formula  method  remark  n-type barrier height [eV]  p-type barrier height [eV]
monoclinic TaSe$_{3}$ (001) contact to ferroelectric orthorhombic ZrO$_{2}$ (110)  r2SCAN+rVV10 with HSE06 band edges  this method failed a lab check: a barrier's change between two metals on one substrate  2.31  3.19
hexagonal ScTe (10$\bar{1}$1) contact to cubic BAs (110)  r2SCAN+rVV10 with HSE06 band edges  this method failed a lab check: a barrier's change between two metals on one substrate  1.42  0.336
face-centered cubic Ag (110) contact to orthorhombic YAlO$_{3}$ (100)  r2SCAN+rVV10 with HSE06 band edges  this method failed a lab check: a barrier's change between two metals on one substrate  3.14  4.21
cubic LaRh$_{2}$ (110) contact to orthorhombic HfGeTe$_{4}$ (010)  r2SCAN+rVV10 with HSE06 band edges  this method failed a lab check: a barrier's change between two metals on one substrate  0.238  0.414
Fm-3m Cu(100) on Pnma Sr2Si(100), fit 3  r2SCAN+rVV10 with HSE06 band edges  this method failed a lab check: a barrier's change between two metals on one substrate  -0.00330  0.795
Ti contact to AlAs (110)  r2SCAN with HSE06 band edges  this method failed a lab check: a barrier's change between two contacts on one III–V crystal; this method failed a lab check: a barrier's change between two nitrides or other such compounds on Si or Ge  0.656  1.34
NbB$_{2}$ contact to InP (100)  r2SCAN with HSE06 band edges  this method failed a lab check: a barrier's change between two contacts on one III–V crystal; this method failed a lab check: a barrier's change between two nitrides or other such compounds on Si or Ge  0.237  1.10
orthorhombic IrSi (010) contact to cubic ScF$_{3}$ (110)  r2SCAN+rVV10 with HSE06 band edges  this method failed a lab check: a barrier's change between two metals on one substrate  2.60  6.19